trigonal Ti₃N₂ (P3̄m1, trigonal) by r2SCAN => R(450 nm) 58 %, R(550 nm) 60 %, R(633 nm) 60 %, R(650 nm) 60 %